At the DFT-LDA level, monoclinic Ni3Sn4 (C2/m, No. 12) (uniaxial strain ε = -0.5% along [001]) shows a near-Fermi-level density of states (DOS, window half-width ≈ 0.2 eV) of 0.415 states/eV per atom.

At the GGA-PBEsol level, trigonal ordered Si0.5Sn0.5 (P3m1, No. 156) shows a near-Fermi-level density of states (DOS, window half-width ≈ 0.2 eV) of 0.181 states/eV per atom.

According to SCAN, orthorhombic ordered Ta0.5Nb0.5C (Pmm2, No. 25) (lattice fixed to that of TaNbN2) has a near-Fermi-level density of states (DOS, window half-width ≈ 0.2 eV) of 0.684 states/eV per atom and an avg. Fermi velocity v_F of 4.140 10⁵ m/s.

At the GGA-PBE level, ZrWMo2N4 (P2/m) (-2% biaxial strain in the (010) plane) shows a near-Fermi-level density of states (DOS, window half-width ≈ 0.2 eV) of 0.441 states/eV per atom, a total energy per atom referenced to zero strain of 16.95 meV/atom and a mean in-plane stress (negative in compression) of -13.25 GPa.